DFT results

Formula	Symmetry	Method	Remark	Magnetic moment [μB/atom]
cubic Nb9Ru4Os3	Pm-3m	PBE	-	0.00
Li2ZnO2	P42/nmc	r²SCANh	-	0.00
L12 UAl3	-	PBE	-	0.00
monoclinic CaCuGe2O6	C2/c	r2SCAN	-	0.00
TlCoIO6	P312	r²SCAN+U	the magnetic order is undecided	0.00
NbBeB	P63/mmc	PBE	-	0.00
orthorhombic YRuIrB2	F222	PBE	-	0.00
tetragonal NdRu2Ge2	I4/mmm	PBE	4f moments left out	0.00